DFT results

compound & theory & remark & harmonic free energy of adsorption at 10 Pa (200 °C) [eV] & harmonic free energy of adsorption at 10 Pa (300 °C) [eV] & harmonic free energy of adsorption at 10 Pa (400 °C) [eV] \\
\hline
Al(C2H5)2Cp adsorbed on Al-terminated D023-ZrAl3(110) & r2SCAN+rVV10//rev-vdW-DF2 & the same calculation in rev-vdW-DF2 missed its lab check on binding energies; some starts fell apart, so it may be short-lived & -0.08 & 0.22 & 0.52 \\